First-principles data

crystal  system  functional  remark  result
bare a-InGaZnO4 surface  surface Ga atom (bonded to 4 O; 2.5 Å below the surface's top heavy atom)  r2SCAN+rVV10  one small patch, and a learned potential made the glass  shortest Ga–O bond 1.77 Å; Ga-O bond length (max) 1.90 Å
beta-Ga2O3 (010) (clean surface)  surface Ga atom (bonded to 3 O, and to Cl of the adsorbate; 0.1 Å above the adsorbate-free surface's top heavy atom; one of 2 alike) beside the adsorbed product of the step HfCl4 → HfCl3* + Cl*, coverage 0.73 × 10¹⁴ cm⁻²  r2SCAN+rVV10  the surface is metastable, as it has a lower form; the product may have lower forms  shortest Ga–O bond 1.75 Å; Ga-O bond length (max) 1.91 Å; surface–adsorbate Ga–Cl bond length 2.27 Å